First-principles data

DFT (r2SCAN) gives La8CoIn2 [C2/m] a mean spins with what they induce (Co) of 0.49 μB.
DFT (r2SCAN) gives C6 Cr1 Cs2 Li1 N6 [No. 14] a mean spins with what they induce (Cr) of 3 μB.